Compound; Case; Functional; Remark; Result
N_O near the a-SiO2/a-InGaZnO4 interface; a-SiO2 side, 5.5 Å from interface 1, site with 2 Si nearest neighbors; HISS; "one site in one model; includes a wider rearrangement of the stack; not converged with the cell's size; an unsure charge correction; the same calculation in HSE06 missed its lab check"; "transition level above valence band of amorphous InGaZnO4 (+5/+3) 0.64 eV; transition level above valence band of amorphous InGaZnO4 (+3/+2) 1.59 eV"
C on O's site with added F near the interface of amorphous HfO2 on amorphous InGaZnO4; 0.9 Å into the amorphous InGaZnO4 from interface 1; HISS; "one site in one model; one charge is only metastable; the glass itself may hold the carrier; includes a wider rearrangement of the stack; the same calculation in HSE06 missed its lab check"; transition level above valence band of amorphous InGaZnO4 (0/-1) 4.03 eV
an O vacancy with added N near the interface of amorphous Al2O3 on amorphous InGaZnO4; 1.5 Å into the amorphous InGaZnO4 from interface 1; TASK; "one site in one model; the glass itself may hold the carrier; the defect moves or rebonds away from this site; the same calculation in HSE06 missed its lab check"; transition level above valence band of amorphous InGaZnO4 (+4/+1) 0.95 eV